Computed values

Task: estimate the r2SCAN+rVV10 result for one Se atom on free-standing graphene with a trivacancy (remark: bonds of the sheet break open; only between two bound sites, not for getting free; assumes that the spin changes freely).
Answer: zero-point correction to the barrier to pass through the sheet from where it lands -0.01 eV

Task: estimate the r2SCAN+rVV10 result for one F atom on free-standing pristine monolayer 1H-WSe2 (remark: the atom probably desorbs more easily than it passes).
Answer: zero-point correction to the barrier to pass through the sheet from where it lands 0.01 eV

Task: estimate the r2SCAN+rVV10 result for one Si atom on free-standing monolayer 1H-WS2 with one S vacancy in the upper face (remark: bonds of the sheet break open; the atom probably desorbs more easily than it passes; assumes that the spin changes freely).
Answer: zero-point correction to the barrier to pass through the sheet from where it lands (from above) 0.01 eV